crystal & functional & remark & result \\
\hline
one Re atom on substrate-free monolayer 1H-MoS$_{2}$ with an isolated O_S point defect in the top S sublayer & HSE06+rVV10 on r2SCAN+rVV10 geometries & the same calculation in r2SCAN+rVV10 missed its lab check & ΔE$_{min}$ (ref. adatom on pristine sheet) -1.93 eV; energy relative to an adatom on the pristine sheet at the transition state for passing through 0.83 eV \\
one Re atom on free-standing graphene with a divacancy whose 4 rim atoms are replaced by N & RPBE on r2SCAN+rVV10 geometries & the same calculation in r2SCAN+rVV10 missed its lab check & ΔE$_{min}$ (ref. adatom on pristine sheet) -6.25 eV; energy relative to an adatom on the pristine sheet at the transition state for passing through -6.04 eV \\
one Re atom on free-standing single-layer h-BN with a one-ring hole of six atoms, mono-H-terminated at its 6 rim atoms & rev-vdW-DF2 on r2SCAN+rVV10 geometries & the same calculation in r2SCAN+rVV10 missed its lab check; the path didn't fully converge & energy relative to an adatom on the pristine sheet at the transition state for passing through 0.04 eV \\
single Re atom on freestanding monolayer 1H-WSe$_{2}$ with a V_W defect & HSE06+rVV10 on r2SCAN+rVV10 geometries & the same calculation in r2SCAN+rVV10 missed its lab check & ΔE$_{min}$ (ref. adatom on pristine sheet) -11.81 eV \\